First-principles data

compound; system; functional; remark; result
solid Y(C13H28N3)3 (C13H28N3 has SMILES CC(C)N=C([N-]C(C)C)N(C(C)C)C(C)C); molecular solid in P21/c, primitive cell of 4 formula units, assumed to pack like the corresponding cerium compound; r2SCAN-D4//rev-vdW-DF2; the same calculation in rev-vdW-DF2 missed its lab check on differences between like compounds; "sublimation energy excluding zero-point and thermal contributions 153.1 kJ mol⁻¹; enthalpy of sublimation at 298 K, estimated as the static sublimation energy minus 2RT 148.2 kJ mol⁻¹; van der Waals (D4) contribution to the static-lattice sublimation energy 120.0 kJ mol⁻¹"
sublimation Nb2(OiPr)8(OMe)2(s) → Nb2(OiPr)8(OMe)2(g); molecular solid, space group P-1, 1 formula unit in the primitive cell, assumed isostructural with the tantalum analog; r2SCAN-D4//rev-vdW-DF2; the same calculation in rev-vdW-DF2 missed its lab check on differences between like compounds; "sublimation energy excluding zero-point and thermal contributions 125.9 kJ mol⁻¹; latent heat of sublimation at 298 K 123.6 kJ mol⁻¹; van der Waals (D4) contribution to the static-lattice sublimation energy 97.8 kJ mol⁻¹"
sublimation 1/2 Fe2(hmds)2(NHtBu)2(s) → FeC10H28N2Si2(g); ordered model of a disordered molecular solid, P21/c symmetry, primitive-cell Z = 2; rev-vdW-DF2; "this method missed its lab check on differences between like compounds; the crystal's bond lengths may be wrong, to judge by measurements; this functional's sublimation energies depend on the pseudopotentials"; "sublimation energy excluding zero-point and thermal contributions 199.6 kJ mol⁻¹; enthalpy of sublimation at 298 K, estimated as the static sublimation energy minus 2RT 194.7 kJ mol⁻¹"
sublimation 1/3 Na3(C7H18NSi)3(s) → NaC7H18NSi(g) (C7H18NSi has SMILES CC(C)(C)[N-][Si](C)(C)C); ordered model of a disordered molecular solid, P-1 symmetry, primitive-cell Z = 2; rev-vdW-DF2; "this method missed its lab check on differences between like compounds; this functional's sublimation energies depend on the pseudopotentials"; "sublimation energy excluding zero-point and thermal contributions 159.6 kJ mol⁻¹; enthalpy of sublimation at 298 K, estimated as the static sublimation energy minus 2RT 154.7 kJ mol⁻¹"
solid AlCe(OtBu)7; molecular crystal, space group R3, 1 formula unit per primitive cell; rev-vdW-DF2; "this method missed its lab check on differences between like compounds; this functional's sublimation energies depend on the pseudopotentials"; "sublimation energy excluding zero-point and thermal contributions 154.0 kJ mol⁻¹; latent heat of sublimation at 298 K 151.6 kJ mol⁻¹; ΔE (crystal → unrelaxed gas-phase molecules) 158.7 kJ mol⁻¹; energy change on relaxing an isolated molecule from its crystal geometry -4.7 kJ mol⁻¹"
solid Sc(C12H22NO2)3 (C12H22NO2 has SMILES CCC(C=C([O-])C(C)(C)C)=NCCOC); molecular crystal, space group P21/c, 4 formula units per primitive cell, hypothetical packing copied from the Er analogue; r2SCAN-D4//rev-vdW-DF2; the same calculation in rev-vdW-DF2 missed its lab check on differences between like compounds; "sublimation energy excluding zero-point and thermal contributions 164.9 kJ mol⁻¹; enthalpy of sublimation at 298 K, estimated as the static sublimation energy minus 2RT 159.9 kJ mol⁻¹; van der Waals (D4) contribution to the static-lattice sublimation energy 123.6 kJ mol⁻¹"
sublimation 1/2 In2(C7H16NO2)2(Me)4(s) → InC9H22NO2(g) (C7H16NO2 has SMILES COCCNCC(C)(C)[O-]); molecular solid in P-1, primitive cell of 2 formula units, assumed to pack like the corresponding aluminum compound; r2SCAN+rVV10//rev-vdW-DF2; the same calculation in rev-vdW-DF2 missed its lab check on differences between like compounds; "sublimation energy excluding zero-point and thermal contributions 151.6 kJ mol⁻¹; enthalpy of sublimation at 298 K, estimated as the static sublimation energy minus 2RT 146.6 kJ mol⁻¹"
solid Ho(C12H19N2)3 (C12H19N2 has SMILES CC(C)N=C(C#CC1CC1)[N-]C(C)C); ordered model of a disordered molecular solid, P-1 symmetry, primitive-cell Z = 2; PBE0-D4//rev-vdW-DF2; the same calculation in rev-vdW-DF2 missed its lab check on differences between like compounds; "sublimation energy excluding zero-point and thermal contributions 164.9 kJ mol⁻¹; enthalpy of sublimation at 298 K, estimated as the static sublimation energy minus 2RT 159.9 kJ mol⁻¹; van der Waals (D4) contribution to the static-lattice sublimation energy 204.9 kJ mol⁻¹"
solid Mn(C5H4I)(CO)3 (C5H4I has SMILES Ic1cc[cH-]c1); molecular crystal, space group P212121, 4 formula units per primitive cell; rev-vdW-DF2; "this method missed its lab check on differences between like compounds; this functional's sublimation energies depend on the pseudopotentials"; "sublimation energy excluding zero-point and thermal contributions 93.7 kJ mol⁻¹; latent heat of sublimation at 298 K 88.5 kJ mol⁻¹; ΔE (crystal → unrelaxed gas-phase molecules) 97.3 kJ mol⁻¹; energy change on relaxing an isolated molecule from its crystal geometry -3.7 kJ mol⁻¹"
solid Cr(C6H5F)(CO)3 (C6H5F has SMILES Fc1ccccc1); molecular crystal in the P21/c structure, primitive cell of 4 formula units; PBE0-D4//rev-vdW-DF2; the same calculation in rev-vdW-DF2 missed its lab check on differences between like compounds; "sublimation energy excluding zero-point and thermal contributions 96.1 kJ mol⁻¹; latent heat of sublimation at 298 K 90.0 kJ mol⁻¹; van der Waals (D4) contribution to the static-lattice sublimation energy 81.5 kJ mol⁻¹"
solid Cr(C9H21OSi)4 (C9H21OSi has SMILES CC(C)(C)[Si](C)([O-])C(C)(C)C); ordered model of a disordered molecular solid, C2/c symmetry, primitive-cell Z = 2; rev-vdW-DF2; "this method missed its lab check on differences between like compounds; this functional's sublimation energies depend on the pseudopotentials"; "sublimation energy excluding zero-point and thermal contributions 188.1 kJ mol⁻¹; enthalpy of sublimation at 298 K, estimated as the static sublimation energy minus 2RT 183.1 kJ mol⁻¹; ΔE (crystal → unrelaxed gas-phase molecules) 196.9 kJ mol⁻¹; energy change on relaxing an isolated molecule from its crystal geometry -8.8 kJ mol⁻¹"
solid Ba(diglyme)2(C2H12B2N)2 (C2H12B2N has SMILES [BH3-][N+]([BH3-])(C)C); molecular crystal in the P21/c structure, primitive cell of 4 formula units; rev-vdW-DF2; "this method missed its lab check on differences between like compounds; this functional's sublimation energies depend on the pseudopotentials"; "sublimation energy excluding zero-point and thermal contributions 187.8 kJ mol⁻¹; enthalpy of sublimation at 298 K, estimated as the static sublimation energy minus 2RT 182.8 kJ mol⁻¹; ΔE (crystal → unrelaxed gas-phase molecules) 213.2 kJ mol⁻¹; energy change on relaxing an isolated molecule from its crystal geometry -25.4 kJ mol⁻¹"
solid Zn(C18H24N3)2 (C18H24N3 has SMILES CC(C)(C)c1cccc([N-]c2cccc(C(C)(C)C)n2)n1); molecular crystal, space group P21, 4 formula units per primitive cell; r2SCAN+rVV10//rev-vdW-DF2; the same calculation in rev-vdW-DF2 missed its lab check on differences between like compounds; "sublimation energy excluding zero-point and thermal contributions 198.1 kJ mol⁻¹; enthalpy of sublimation at 298 K, estimated as the static sublimation energy minus 2RT 193.1 kJ mol⁻¹"
solid W(iPr-amd)(C3H7N)Cl3 (C3H7N has SMILES CC(C)[N-2]); molecular crystal, space group P21/c, 8 formula units per primitive cell, an ordered model of a disordered crystal; PBE0-D4//rev-vdW-DF2; the same calculation in rev-vdW-DF2 missed its lab check on differences between like compounds; "sublimation energy excluding zero-point and thermal contributions 115.0 kJ mol⁻¹; enthalpy of sublimation at 298 K, estimated as the static sublimation energy minus 2RT 110.0 kJ mol⁻¹; van der Waals (D4) contribution to the static-lattice sublimation energy 107.9 kJ mol⁻¹"
solid Ga(C9H15O2)3 (C9H15O2 has SMILES CCCCC(C(C)=O)=C(C)[O-]); molecular solid in P-1, primitive cell of 2 formula units, assumed to pack like the corresponding cobalt compound; r2SCAN-D4//rev-vdW-DF2; the same calculation in rev-vdW-DF2 missed its lab check on differences between like compounds; "sublimation energy excluding zero-point and thermal contributions 179.1 kJ mol⁻¹; enthalpy of sublimation at 298 K, estimated as the static sublimation energy minus 2RT 174.1 kJ mol⁻¹; van der Waals (D4) contribution to the static-lattice sublimation energy 112.8 kJ mol⁻¹"
the sublimation 1/2 Mg2(C8H11N2)2(tBu)2(s) → MgC12H20N2(g) (C8H11N2 has SMILES CC(C)N=Cc1ccc[n-]1); molecular crystal, space group P-1, 1 formula unit per primitive cell; rev-vdW-DF2; "this method missed its lab check on differences between like compounds; this functional's sublimation energies depend on the pseudopotentials"; "sublimation energy excluding zero-point and thermal contributions 141.7 kJ mol⁻¹; latent heat of sublimation at 298 K 137.5 kJ mol⁻¹"